Formula; System; Functional; Remark; Excess activation energy of vacancy-mediated hopping over Pd's own (hop barrier difference less vacancy binding) [eV]
copper in place of an palladium atom in amorphous Pd80Si20; avg. over sites; RPBE on r2SCAN geometries; "the same calculation in r2SCAN missed its lab check; a learned potential made the glass; some hops differ from the host atom's; sites were chosen for an easy hop of the host's atom"; 0.00